Q: What does SevenNet-0 (machine-learned potential) give for TiSn7O16 (C2)?
A: The enthalpy of mixing ΔH_mix from the Pbcn end members TiO2 and SnO2 is 8.844 meV atom⁻¹.